DFT results

When Sb2Se1.5Te1.5 (alloy) is measured, the optical gap is 0.09 eV (optical properties). With hybrid DFT (HSE06), we obtain for Sb4Te3Se3 in Cm a theoretical least direct gap of 0.21 eV and a theoretical band gap with spin-orbit coupling of 0.09 eV.

As measured, ZnGeN2 (Pna21) has a band gap of 3.3 eV (approximate value). Calculations on orthorhombic zinc germanium nitride with G0W0 with spin-orbit coupling yield a theoretical band gap of 3.45 eV.

Calculations on a Fe5Be(131) slab in Cmmm with DFT (r2SCAN) yield an adsorption energy of whole N2 in r2SCAN of -1.03 eV.

With r2SCANh, we obtain for PdAu8Sc7S16 in C2/m a volume of 22.4 Å³ per atom.